CaO3 (Aea2) | r²SCAN | distance between nearest oxygen atoms 1.45 angstrom | NN Ca–O separation 2.36 angstrom
HgBeTe2 (Pna21) | r2SCAN+rVV10 | NN Be–Te separation 2.43 angstrom | NN Hg–Te separation 2.81 angstrom